Cu₂Ni₃Ge₂ in R-3m, no. 166, (10-11) surface, 10.1 Å slab by DFT-r2SCAN -> surface energy 1.86 J/m²